r²SCAN gives the (100) face of BaAg2GaSn [#129] (film thickness 9.5 Å) a workfunction of 3.5 eV. r²SCAN predicts that a neutral vacant Se site (VSe) (next to 1 Ta and 2 Zr) in a sheet of HfZrTa2Se8 (36-atom simulation cell) (remark: doubtful) has a workfunction of 5.0 eV.